Computed values

baddeleyite-type HfO₂, Li–N complex (Liᵢ–N_O), charge -1, spin 1/2, on the O site with 4 Hf at a mean 2.20 Å, about C1 symmetry, nucleus: Hf with 7 O at 2.11 to 2.26 Å and 1 Li at 2.80 Å, with the most spin / HSE06 (remark: this charge is never the stable one) / net spin on the atom (in its Voronoi cell) 0.230 electrons / net s spin on the atom (in its PAW sphere) 0.001 electrons / net p spin on the atom (in its PAW sphere) 0.003 electrons / net d spin on the atom (in its PAW sphere) 0.208 electrons
gaseous ReO2Br, name: bromodioxorhenium / binary-encounter-Bethe (BEB) theory on G0W0 levels//ωB97X-D3(BJ) (remark: not checked against measurements) / total electron-impact ionization cross section at 10 eV 0.0544 Å² / total electron-impact ionization cross section at 12 eV 0.310 Å² / total electron-impact ionization cross section at 15 eV 1.48 Å² / total electron-impact ionization cross section at 20 eV 4.13 Å² / total electron-impact ionization cross section at 30 eV 7.65 Å² / total electron-impact ionization cross section at 50 eV 10.6 Å²